DFT results

1. AgCuSc [#107]: DFT (LDA) atomic volume 15.7 A^3/atom
2. Se2TaTe2Zr [#156]: rVV10 atomic volume 26.9 A^3/atom
3. ordered Sn0.3Si0.7 [#119], at a pressure of 1.5 GPa: DFT (LDA) atomic volume 23.0 A^3/atom
4. Ge2O7Sb2 [#12], at a pressure of 12 GPa: DFT (LDA) atomic volume 11.1 A^3/atom